Relaxed structures from a DFT study of these cases:
- Sn on Ga's site with added H near the interface of amorphous Al2O3 on amorphous InGaZnO4
- Sn on Ga's site near the interface of amorphous Al2O3 on amorphous InGaZnO4

They can include metastable forms and reference structures, such as a clean host or a free molecule. Learned potentials proposed many of the starting structures, and made any amorphous part.

A periodic cell (Al52Ga19HIn20O158SnZn20, charge +1, net moment 1 μB), relaxed in r2SCAN:
271
Lattice="11 0 0 0 11 0 0 0 25.6374" pbc="T T T"
Ga 8.276 3.772 0.179
O 7.617 9.434 0.18
O 0.314 9.906 0.241
In 2.588 3.956 0.454
Zn 6.837 0.113 0.576
Zn 3.588 0.362 0.636
O 5.733 7.196 0.66
O 5.924 3.284 1.083
O 9.017 5.183 1.114
Ga 5.719 5.338 1.074
In 10.957 6.109 1.124
In 3.584 7.49 1.084
O 1.391 7.665 1.099
In 9.435 9.069 1.069
O 3.864 5.362 1.276
H 8.877 1.693 1.494
O 9.084 2.632 1.633
O 3.311 9.703 1.607
Zn 0.081 2.865 1.744
O 0.394 0.955 1.778
O 3.375 2.103 1.753
Zn 1.443 9.534 1.868
O 1.014 4.466 2.113
O 5.642 0.092 2.166
Sn 5.485 2.023 2.473
O 9.65 7.466 2.511
O 8.837 10.621 2.458
O 6.408 5.499 2.87
Zn 8.447 5.75 2.965
O 4.336 7.612 3.11
Ga 10.425 0.237 3.19
Ga 2.746 1.928 3.527
O 0.4 9.641 3.513
In 4.26 9.773 3.515
O 7.13 1.87 3.6
Zn 8.771 2.777 3.722
O 1.096 6.657 3.677
Ga 1.338 4.816 3.964
Ga 10.734 7.866 3.974
O 4.498 2.636 4.08
Zn 5.035 4.708 4.107
O 2.865 0.255 4.171
O 1.4 2.907 4.186
O 9.348 4.478 4.239
Zn 2.918 7.027 4.316
In 6.108 7.313 4.32
In 7.502 10.858 4.272
O 6.079 9.383 4.428
O 10.011 1.383 4.559
O 3.192 5.073 4.594
O 7.994 6.863 5.028
Zn 1.591 10.035 5.086
O 3.016 8.754 5.15
O 6.268 4.108 5.512
Ga 5.645 2.377 5.678
Zn 0.09 2.879 5.689
O 8.828 10.053 5.668
O 10.71 8.057 5.761
O 0.834 4.851 5.872
O 6.645 0.908 5.991
In 8.326 4.956 6.003
O 5.069 6.731 6.105
In 2.758 4.096 6.505
O 4.067 2.324 6.67
In 8.747 8.194 6.707
In 9.829 0.478 6.793
Zn 0.33 6.487 6.768
O 0.904 10.698 6.77
In 3.958 8.252 6.974
Zn 2.702 0.873 7.139
O 9.681 2.61 7.072
O 1.464 2.518 7.172
O 4.186 10.361 7.343
O 9.455 6.217 7.408
Zn 5.682 5.409 7.453
O 1.816 7.602 7.609
In 6.399 10.797 7.743
O 7.414 4.442 7.828
O 6.997 8.753 7.789
Ga 0.86 9.205 7.905
O 4.018 4.518 8.097
O 8.417 0.386 8.387
O 10.141 8.884 8.484
O 6.029 1.875 8.636
In 8.042 2.558 8.562
Ga 4.359 2.693 8.613
In 0.226 3.056 8.817
O 3.297 1.133 9.124
Zn 8.531 5.527 9.059
O 4.213 8.284 9.088
O 5.944 6.096 9.329
Ga 3.873 10.176 9.255
O 10.918 1.047 9.373
O 1.954 9.71 9.366
Zn 2.258 7.55 9.594
O 9.439 3.834 9.669
In 6.327 8.147 9.692
O 5.676 10.392 9.875
O 1.682 3.898 10.018
Zn 1.606 0.497 10.053
Ga 9.989 7.925 10.095
O 8.318 7.088 10.234
In 9.355 0.181 10.414
O 4.515 3.387 10.431
Ga 4.685 5.262 10.359
O 0.478 6.922 10.388
Zn 6.012 1.317 10.569
O 7.93 1.71 10.662
O 3.187 6.365 10.79
Ga 2.843 3 11.226
O 9.761 9.358 11.289
O 2.129 1.38 11.648
In 1.194 5.336 11.621
In 9.144 3.02 11.728
O 3.404 9.342 11.798
O 5.413 5.905 12.043
Zn 7.491 6.353 11.979
Ga 4.224 7.488 11.979
O 5.912 8.45 11.989
O 5.17 1.212 12.27
O 10.974 3.649 12.289
Zn 5.023 10.308 12.362
O 10.063 1.003 12.479
O 8.111 4.641 12.457
O 2.792 4.198 12.594
Ga 0.864 1.241 12.946
Ga 9.805 8.931 13.095
O 8.309 7.77 13.249
Ga 2.285 9.115 13.279
Zn 4.342 4.864 13.437
O 0.545 8.274 13.404
O 3.237 7.361 13.501
O 0.545 5.619 13.643
Ga 5.943 2.02 13.684
O 7.809 2.197 13.742
Ga 6.695 8.452 13.796
O 1.49 10.747 13.837
O 5.872 3.821 14.025
Al 0.049 3.994 14.088
Al 7.725 4.089 14.084
O 6.266 10.21 14.065
O 0.789 2.38 14.349
Al 0.64 6.995 14.644
O 9.515 9.989 14.566
In 9.318 1.103 14.769
O 9.408 3.812 14.858
O 7.446 5.604 15.06
O 3.097 9.258 15.079
O 5.721 7.627 15.232
O 4.115 5.709 15.33
Al 3.629 7.53 15.311
O 5.334 1.463 15.38
O 10.204 7.275 15.611
Al 1.913 10.463 15.574
O 1.967 6.786 15.741
Al 6.193 10.943 15.671
O 3.054 3.392 15.775
Al 5.807 5.73 15.839
O 0.671 4.256 16.01
Al 8.643 6.521 16.039
Al 1.385 2.509 16.063
Al 2.452 5.051 16.052
Al 9.823 9.018 16.051
O 7.839 0.329 16.216
O 2.233 0.994 16.286
O 8.174 8.281 16.334
Al 4.59 2.781 16.385
O 0.468 9.696 16.351
O 10.503 1.879 16.517
Al 9.786 3.583 16.672
O 5.721 4.133 16.779
O 5.53 9.771 16.796
Al 6.51 8.243 16.933
O 8.054 2.839 17.24
O 8.927 5.174 17.192
O 3.954 7.684 17.278
O 6.644 6.418 17.377
Al 7.264 4.36 17.614
O 2.736 10.192 17.727
Al 7.894 1.176 17.767
O 2.518 5.213 17.828
Al 4.186 9.328 17.841
O 4.282 1.957 17.905
O 1.536 2.595 18.037
Al 2.632 1.066 18.124
Al 0.995 9.61 18.059
Al 2.723 6.885 18.306
O 10.323 3.541 18.486
O 1.376 7.973 18.545
O 10.185 9.119 18.534
O 6.476 0.557 18.636
Al 10.873 1.804 18.61
Al 1.157 4.317 18.63
O 6.751 8.53 18.713
O 0.854 0.224 18.822
O 9.304 0.843 18.767
O 0.131 5.773 18.869
Al 7.213 6.819 19.145
Al 9.466 5.078 19.187
O 7.469 4.774 19.324
O 8.951 6.862 19.325
Al 10.703 7.465 19.254
Al 5.107 1.541 19.444
O 4.561 9.37 19.632
Al 9.484 10.321 19.64
Al 6.385 10.002 19.776
O 3.341 0.92 19.88
O 3.46 6.761 19.922
O 1.885 4.258 20.33
O 0.442 1.933 20.434
O 5.988 2.834 20.415
O 5.958 6.425 20.351
O 7.996 10.188 20.497
Al 0.965 0.221 20.706
Al 6.167 4.652 20.749
Al 4.845 7.792 20.729
O 2.064 9.781 20.842
O 5.581 0.387 20.879
O 9.795 4.727 20.914
Al 3.747 10.497 20.922
Al 2.956 5.496 21.034
O 0.115 7.498 20.988
O 10.441 10.386 21.081
Al 1.3 3.013 21.453
O 6.194 8.814 21.482
O 4.388 4.601 21.619
Al 6.615 1.699 21.757
Al 0.065 5.801 21.789
Al 1.671 8.185 21.753
O 3.61 8.252 21.998
O 1.829 6.286 22.142
Al 7.615 9.627 22.119
O 8.282 2.352 22.208
O 7.211 4.86 22.255
Al 8.901 4.2 22.354
O 1.002 0.479 22.539
O 2.696 2.466 22.479
O 0.429 3.959 22.626
O 3.868 10.943 22.739
Al 4.144 3.383 22.874
Al 10.623 10.239 22.863
O 7.047 0.137 23.009
O 9.076 9.084 22.981
O 5.631 2.427 23.08
O 9.795 5.941 23.071
Al 2.477 0.871 23.298
O 0.777 8.856 23.269
Al 6.592 5.776 23.639
O 5.045 6.473 23.607
Al 4.15 7.934 23.622
Al 9.298 7.467 23.742
Al 5.374 10.838 23.667
Al 8.684 1.664 23.809
O 10.009 0.527 24.198
O 9.33 3.52 24.177
O 7.599 7.157 24.159
O 5.376 9.15 24.245
Al 0.115 3.906 24.321
O 4.061 3.462 24.654
O 2.849 8.064 24.767
Al 5.737 2.673 24.933
O 2.177 0.578 24.978
O 6.704 4.617 25.014
Al 1.06 8.379 24.998
O 5.211 0.83 25.162
O 7.537 1.964 25.173
O 1.012 5.144 25.163
O 10.27 7.656 25.222
Al 6.569 8.198 25.161
O 0.59 2.577 25.401
Al 0.462 0.729 25.516

A periodic cell (Al52Ga19HIn20O158SnZn20, charge +1, net moment 1 μB), relaxed in r2SCAN:
271
Lattice="11 0 0 0 11 0 0 0 25.6374" pbc="T T T"
O 7.626 9.464 0.214
O 0.334 9.916 0.249
Ga 8.302 3.676 0.29
Zn 6.829 0.188 0.414
In 2.6 3.927 0.467
Zn 3.631 0.354 0.618
O 5.751 7.198 0.658
In 9.479 9.058 0.991
O 5.971 3.262 1.076
O 9.051 5.189 1.126
Ga 5.747 5.33 1.056
In 10.99 6.098 1.144
In 3.607 7.475 1.075
O 1.405 7.668 1.096
O 3.887 5.349 1.282
O 9.052 2.483 1.58
O 3.341 9.68 1.577
O 3.406 2.116 1.715
Zn 10.935 2.889 1.652
O 0.564 0.994 1.794
H 8.797 0.634 1.933
Zn 1.478 9.534 1.869
O 5.637 0.119 2.03
O 1.008 4.403 2.125
O 8.968 10.772 2.404
Sn 5.514 2.016 2.47
O 9.645 7.545 2.498
O 6.415 5.505 2.863
Zn 8.452 5.763 2.944
O 4.368 7.629 3.111
Ga 10.624 0.341 3.229
Ga 2.745 1.921 3.462
Zn 8.774 2.803 3.509
O 0.419 9.661 3.517
In 4.342 9.793 3.457
O 1.081 6.646 3.65
O 7.096 1.873 3.698
Ga 1.322 4.792 3.96
Ga 10.741 7.877 3.971
O 2.897 0.237 4.091
O 4.496 2.647 4.053
Zn 5.012 4.736 4.078
O 9.295 4.473 4.225
O 1.493 2.894 4.286
Zn 2.914 7.045 4.294
In 6.14 7.353 4.306
O 6.199 9.448 4.337
O 9.982 1.448 4.498
In 7.595 10.97 4.507
O 3.174 5.102 4.588
O 8.02 6.899 5.019
O 3.076 8.757 5.149
Zn 1.663 10.037 5.073
O 6.207 4.144 5.527
Ga 5.631 2.392 5.652
Zn 0.021 2.805 5.671
O 0.779 4.806 5.849
O 10.73 8.044 5.76
O 8.939 10.116 5.806
In 8.291 4.965 5.971
O 6.64 0.961 6.119
O 5.122 6.753 6.092
In 2.713 4.014 6.433
O 4.048 2.274 6.645
Zn 0.317 6.444 6.741
In 8.755 8.194 6.718
O 0.986 10.647 6.782
In 3.992 8.231 6.982
In 9.937 0.395 7.133
O 9.672 2.523 7.133
Zn 2.704 0.837 7.153
O 1.425 2.473 7.175
Zn 5.65 5.359 7.416
O 9.441 6.216 7.398
O 4.194 10.331 7.392
O 1.844 7.53 7.592
O 7.417 4.426 7.803
O 6.988 8.758 7.794
In 6.354 10.802 7.835
Ga 0.907 9.124 7.873
O 3.969 4.488 8.036
O 8.343 0.347 8.525
O 10.167 8.895 8.459
In 8.005 2.551 8.569
Ga 4.312 2.686 8.589
O 5.988 1.888 8.675
In 0.203 3.053 8.806
Zn 8.518 5.522 9.041
O 3.264 1.121 9.126
O 4.217 8.249 9.107
O 10.853 0.981 9.296
O 5.932 6.053 9.307
Ga 3.848 10.136 9.31
O 1.943 9.667 9.369
Zn 2.257 7.496 9.582
O 9.424 3.835 9.667
In 6.327 8.106 9.682
Zn 1.559 0.471 10.005
O 1.648 3.892 10.014
O 5.631 10.394 9.952
Ga 9.986 7.943 10.084
O 8.314 7.092 10.219
O 4.478 3.378 10.416
Ga 4.683 5.245 10.368
O 0.462 6.918 10.374
In 9.299 0.213 10.512
Zn 5.954 1.393 10.599
O 7.882 1.766 10.707
O 3.176 6.339 10.8
Ga 2.808 2.987 11.212
O 9.757 9.359 11.295
O 2.063 1.37 11.597
In 1.183 5.337 11.62
In 9.127 3.069 11.726
O 3.418 9.334 11.778
O 5.403 5.889 12.04
Zn 7.486 6.377 11.985
Ga 4.225 7.477 11.975
O 5.927 8.419 11.992
O 5.131 1.219 12.297
O 10.963 3.656 12.293
Zn 5.066 10.3 12.3
O 10.051 1.01 12.468
O 8.098 4.67 12.474
O 2.775 4.173 12.591
Ga 0.854 1.234 12.943
Ga 9.812 8.926 13.103
O 8.315 7.773 13.258
Ga 2.299 9.12 13.267
Zn 4.326 4.845 13.436
O 0.555 8.28 13.398
O 3.236 7.363 13.494
O 0.543 5.626 13.639
Ga 5.939 2.018 13.695
O 7.805 2.205 13.753
Ga 6.7 8.456 13.806
O 1.502 10.749 13.826
O 5.865 3.822 14.03
Al 0.046 4 14.092
Al 7.716 4.095 14.093
O 6.282 10.217 14.054
O 0.771 2.373 14.343
Al 0.644 7.002 14.64
O 9.523 9.998 14.567
In 9.312 1.111 14.78
O 9.404 3.821 14.859
O 7.441 5.609 15.063
O 3.104 9.262 15.069
O 5.719 7.628 15.23
O 4.113 5.71 15.321
Al 3.631 7.533 15.305
O 5.337 1.462 15.39
O 10.207 7.283 15.606
Al 1.921 10.466 15.566
O 1.969 6.79 15.737
Al 6.198 10.942 15.666
O 3.054 3.393 15.764
Al 5.802 5.734 15.839
O 0.674 4.259 15.992
Al 2.452 5.053 16.044
Al 8.647 6.526 16.032
Al 1.383 2.511 16.056
Al 9.825 9.025 16.058
O 7.843 0.33 16.217
O 2.233 0.999 16.276
O 8.173 8.284 16.326
O 0.475 9.7 16.34
Al 4.59 2.786 16.384
O 10.501 1.887 16.515
Al 9.78 3.589 16.672
O 5.719 4.139 16.779
O 5.532 9.77 16.787
Al 6.511 8.243 16.932
O 8.051 2.847 17.235
O 8.928 5.183 17.188
O 3.953 7.686 17.267
O 6.641 6.419 17.378
Al 7.262 4.371 17.613
O 2.74 10.198 17.715
Al 7.893 1.184 17.765
O 2.515 5.215 17.819
Al 4.187 9.33 17.83
O 4.28 1.967 17.903
O 1.535 2.601 18.025
Al 0.999 9.615 18.048
Al 2.633 1.073 18.115
Al 2.72 6.888 18.294
O 10.324 3.548 18.479
O 1.374 7.978 18.534
O 10.184 9.125 18.514
O 6.474 0.561 18.622
Al 10.873 1.811 18.606
Al 1.157 4.321 18.628
O 6.751 8.532 18.708
O 0.854 0.228 18.809
O 9.305 0.852 18.762
O 0.133 5.779 18.866
Al 7.216 6.823 19.144
Al 9.466 5.085 19.185
Al 10.705 7.472 19.248
O 7.479 4.783 19.322
O 8.955 6.872 19.321
Al 5.113 1.552 19.439
O 4.559 9.372 19.619
Al 9.489 10.327 19.629
Al 6.385 10.008 19.767
O 3.33 0.929 19.869
O 3.46 6.765 19.906
O 1.885 4.259 20.324
O 5.962 6.426 20.347
O 0.447 1.938 20.422
O 6.008 2.838 20.402
O 8.001 10.187 20.481
Al 0.974 0.223 20.691
Al 4.848 7.792 20.718
Al 6.176 4.655 20.756
O 2.068 9.775 20.824
O 5.576 0.394 20.859
O 9.8 4.73 20.908
Al 3.745 10.504 20.893
Al 2.958 5.5 21.019
O 0.118 7.504 20.983
O 10.449 10.389 21.07
Al 1.305 3.011 21.45
O 6.195 8.816 21.466
O 4.391 4.61 21.599
Al 1.681 8.186 21.745
Al 6.631 1.699 21.757
Al 0.071 5.801 21.775
O 3.618 8.229 21.996
O 1.831 6.284 22.131
Al 7.621 9.624 22.103
O 8.306 2.353 22.209
O 7.228 4.869 22.261
Al 8.916 4.205 22.358
O 1.014 0.491 22.519
O 2.705 2.476 22.477
O 0.429 3.961 22.621
O 3.855 10.927 22.7
Al 4.149 3.406 22.868
Al 10.638 10.252 22.854
O 7.02 0.119 22.969
O 5.642 2.467 23.047
O 9.085 9.09 22.973
O 9.803 5.936 23.064
Al 2.49 0.874 23.282
O 0.797 8.871 23.262
O 5.072 6.45 23.613
Al 4.171 7.905 23.616
Al 5.359 10.812 23.614
Al 6.628 5.769 23.667
Al 9.313 7.467 23.723
Al 8.75 1.716 23.819
O 10.039 0.531 24.198
O 9.349 3.514 24.203
O 7.62 7.173 24.173
O 5.387 9.14 24.238
Al 0.129 3.92 24.32
O 4.081 3.488 24.647
O 2.865 8.036 24.756
Al 5.752 2.686 24.896
O 2.205 0.558 24.959
O 6.751 4.615 25.041
Al 1.088 8.374 24.985
O 5.177 0.843 25.072
O 7.509 1.933 25.1
O 1.032 5.146 25.176
O 10.305 7.65 25.192
Al 6.588 8.216 25.174
O 0.638 2.582 25.376
Al 0.511 0.743 25.521

A periodic cell (Al52Ga19HIn20O158SnZn20), relaxed in r2SCAN:
271
Lattice="11 0 0 0 11 0 0 0 25.6374" pbc="T T T"
Ga 8.29 3.819 0.17
O 0.23 9.899 0.228
O 7.56 9.38 0.281
In 2.586 3.914 0.514
O 5.638 7.212 0.623
Zn 3.558 0.445 0.741
Zn 6.671 10.973 0.717
O 8.945 5.404 0.93
Ga 5.652 5.349 1.05
O 5.713 3.313 1.097
In 10.947 6.094 1.112
In 3.529 7.526 1.1
O 1.339 7.671 1.091
In 9.398 9.028 1.131
O 3.796 5.409 1.317
H 7.462 1.2 1.474
O 3.022 2.156 1.641
O 9.006 2.829 1.614
Zn 10.931 2.863 1.601
O 3.248 9.671 1.627
O 0.288 0.943 1.71
Zn 1.394 9.566 1.826
O 5.25 0.173 2.236
O 0.888 4.426 2.181
Sn 6.069 1.954 2.429
O 9.684 7.436 2.561
O 8.859 10.373 2.744
O 6.419 5.545 2.841
Zn 8.455 5.69 2.815
O 4.379 7.663 3.136
Ga 10.423 0.237 3.158
Ga 2.943 1.953 3.446
O 0.449 9.648 3.531
Zn 8.963 2.803 3.557
In 4.264 9.811 3.55
O 1.161 6.664 3.717
O 4.731 2.603 3.858
O 7.284 1.902 3.983
Zn 5.054 4.652 3.99
Ga 1.369 4.804 3.954
Ga 10.795 7.869 3.984
O 9.278 4.563 4.211
O 2.921 0.32 4.251
Zn 2.972 7.05 4.337
In 6.128 7.341 4.317
O 1.736 2.946 4.375
O 6.144 9.424 4.436
O 10.143 1.46 4.475
In 7.659 10.818 4.533
O 3.256 5.114 4.558
Zn 1.622 10.086 5.05
O 7.964 6.955 5.154
O 3.034 8.774 5.204
Ga 5.773 2.336 5.545
O 6.219 4.15 5.532
Zn 0.165 2.714 5.654
O 10.754 8.025 5.785
O 0.822 4.772 5.855
O 8.99 10.11 5.929
In 8.29 5.002 5.956
O 5.113 6.756 6.123
O 6.684 0.874 6.152
In 2.788 3.932 6.317
O 4.156 2.233 6.552
Zn 0.355 6.408 6.714
In 8.792 8.179 6.766
O 1.012 10.632 6.812
In 3.994 8.222 6.998
Zn 2.807 0.798 7.055
O 9.747 2.501 7.14
In 9.989 0.383 7.203
O 1.508 2.424 7.181
Zn 5.652 5.309 7.374
O 9.49 6.198 7.421
O 4.238 10.308 7.409
O 1.866 7.502 7.619
O 7.455 4.415 7.796
O 7.043 8.757 7.873
Ga 0.93 9.093 7.857
In 6.394 10.784 7.87
O 3.972 4.436 7.982
Ga 4.346 2.66 8.52
O 10.202 8.89 8.495
O 8.374 0.351 8.579
In 8.043 2.543 8.555
O 6.026 1.886 8.68
In 0.248 3.05 8.767
Zn 8.555 5.507 9.035
O 3.299 1.116 9.094
O 4.24 8.244 9.13
O 10.872 0.986 9.319
O 5.934 6.02 9.288
Ga 3.871 10.135 9.31
O 1.97 9.655 9.364
Zn 2.268 7.502 9.601
O 9.464 3.822 9.658
In 6.334 8.062 9.696
Zn 1.595 0.473 9.963
O 1.65 3.897 10.013
O 5.633 10.408 9.993
Ga 9.999 7.942 10.109
O 8.337 7.064 10.234
O 4.492 3.362 10.385
Ga 4.697 5.226 10.363
O 0.479 6.929 10.415
In 9.314 0.226 10.545
Zn 5.955 1.446 10.602
O 7.894 1.782 10.729
O 3.19 6.324 10.798
Ga 2.826 2.979 11.181
O 9.743 9.358 11.319
O 2.069 1.367 11.577
In 1.202 5.33 11.627
In 9.152 3.085 11.712
O 3.431 9.32 11.784
O 5.414 5.878 12.035
Zn 7.497 6.372 11.998
Ga 4.231 7.467 11.975
O 5.943 8.399 11.987
Zn 5.098 10.298 12.242
O 5.138 1.222 12.299
O 10.977 3.66 12.302
O 10.066 1.01 12.487
O 8.104 4.662 12.477
O 2.794 4.157 12.573
Ga 0.877 1.241 12.941
Ga 9.815 8.925 13.128
O 8.32 7.766 13.273
Ga 2.311 9.119 13.271
Zn 4.33 4.837 13.435
O 0.559 8.284 13.411
O 3.242 7.353 13.494
O 0.555 5.627 13.647
Ga 5.941 2.009 13.703
O 7.805 2.197 13.775
Ga 6.702 8.453 13.812
O 1.519 10.753 13.825
O 5.868 3.815 14.026
O 6.287 10.214 14.047
Al 0.053 4.003 14.103
Al 7.72 4.085 14.095
O 0.791 2.38 14.341
O 9.522 9.987 14.596
Al 0.641 7.005 14.652
In 9.311 1.097 14.788
O 9.407 3.829 14.859
O 7.435 5.605 15.057
O 3.11 9.257 15.067
O 5.712 7.623 15.225
O 4.112 5.704 15.319
Al 3.634 7.529 15.308
O 5.329 1.453 15.393
O 10.206 7.28 15.625
Al 1.931 10.463 15.572
O 1.972 6.791 15.737
Al 6.193 10.933 15.664
O 3.052 3.394 15.767
Al 5.8 5.723 15.839
O 0.675 4.262 15.995
Al 2.452 5.055 16.047
Al 8.64 6.521 16.032
Al 1.38 2.512 16.06
Al 9.824 9.021 16.107
O 7.833 0.322 16.221
O 2.23 1.001 16.279
O 8.161 8.274 16.324
O 0.485 9.698 16.337
Al 4.581 2.775 16.391
O 10.494 1.888 16.502
Al 9.764 3.583 16.674
O 5.712 4.128 16.777
O 5.522 9.761 16.779
Al 6.5 8.235 16.934
O 8.039 2.839 17.233
O 8.91 5.173 17.185
O 3.948 7.684 17.271
O 6.624 6.411 17.376
Al 7.25 4.361 17.622
O 2.735 10.194 17.704
Al 7.872 1.177 17.77
O 2.512 5.221 17.819
Al 4.184 9.329 17.839
O 4.263 1.963 17.909
O 1.522 2.604 18.024
Al 1 9.621 18.048
Al 2.619 1.069 18.127
Al 2.716 6.892 18.305
O 10.306 3.543 18.477
O 1.36 7.977 18.521
O 10.156 9.126 18.468
O 6.453 0.555 18.62
Al 10.861 1.811 18.615
Al 1.15 4.326 18.623
O 6.739 8.527 18.704
O 0.846 0.234 18.804
O 9.295 0.845 18.751
O 0.113 5.776 18.84
Al 7.195 6.816 19.149
Al 9.452 5.081 19.191
Al 10.689 7.466 19.228
O 7.462 4.777 19.327
O 8.937 6.868 19.305
Al 5.087 1.537 19.45
O 4.542 9.367 19.618
Al 9.463 10.318 19.62
Al 6.362 9.996 19.779
O 3.316 0.914 19.874
O 3.445 6.772 19.92
O 1.883 4.271 20.307
O 5.932 6.418 20.338
O 0.432 1.948 20.424
O 5.967 2.835 20.403
O 7.979 10.194 20.481
Al 0.952 0.231 20.702
Al 4.83 7.793 20.74
Al 6.131 4.647 20.762
O 2.037 9.789 20.81
O 5.553 0.381 20.857
O 9.787 4.734 20.911
Al 3.729 10.487 20.933
Al 2.937 5.511 21.037
O 0.101 7.513 20.952
O 10.428 10.388 21.05
Al 1.297 3.031 21.441
O 6.188 8.812 21.445
O 4.356 4.594 21.609
Al 1.641 8.214 21.743
Al 6.592 1.695 21.769
Al 0.054 5.826 21.791
O 3.593 8.316 21.981
O 1.821 6.336 22.125
Al 7.581 9.647 22.115
O 8.258 2.381 22.165
Al 8.862 4.243 22.348
O 7.167 4.879 22.267
O 0.979 0.48 22.523
O 2.662 2.451 22.471
O 0.498 4.049 22.601
O 3.843 10.954 22.739
Al 10.578 10.265 22.85
Al 4.101 3.377 22.872
O 6.992 0.144 22.974
O 9.763 5.999 23.029
O 9.043 9.111 22.968
O 5.556 2.394 23.056
O 0.735 8.875 23.248
Al 2.444 0.859 23.317
O 5.005 6.523 23.523
Al 4.11 7.98 23.619
Al 6.539 5.806 23.65
Al 9.257 7.497 23.743
Al 5.346 10.885 23.688
Al 8.698 1.778 23.794
O 9.966 0.558 24.15
O 9.374 3.596 24.098
O 7.551 7.199 24.128
O 5.354 9.181 24.241
Al 0.149 3.92 24.288
O 4.031 3.498 24.634
O 2.798 8.081 24.751
Al 5.705 2.695 24.936
O 2.146 0.513 24.984
O 7.482 2.22 24.987
Al 1.009 8.394 24.986
O 6.636 4.715 25.063
O 5.215 0.835 25.194
O 1.031 5.118 25.198
O 10.235 7.673 25.21
Al 6.522 8.201 25.159
O 0.561 2.552 25.318
Al 0.415 0.724 25.492
